MoO2Cl2 adsorbed on a full inhibitor layer of (dimethylamino)trimethylsilane (bound by SiMe3(NMe2) + H* → SiC3H9* + C2H7N; 3.0 per nm²), less one molecule per cell, on hydroxylated m-ZrO2(-111) with 4.5 bridging OH/nm² (1.33 nm² surface unit cell, gas-phase pressure of 10 Pa) was studied in transition-state theory on HSE06-D3(BJ)//r2SCAN+rVV10 (remark: not checked against measurements; with estimated vibrations), where its log10(θ) at adsorption-desorption equilibrium for the intact molecule, 400 °C, reactions ignored equals 0.0.
Within LAK on r2SCAN geometries, an In atom (bonded to 7 O; 3.69 Å from the defect) at interstitial H (charge +1; as a hydroxyl; nearest metals Zn at 2.4 Å, Zn at 2.4 Å, In at 2.5 Å, Ga at 2.6 Å and Ga at 2.9 Å) in amorphous InGaZnO4 (cooled at 3 K/ps) (remark: such values missed their lab check, which had only other elements; a learned potential made the glass; includes a lasting rearrangement of the glass) is found to have a ¹¹⁵In quadrupole coupling C_Q (eQV_zz/h) of -142 MHz.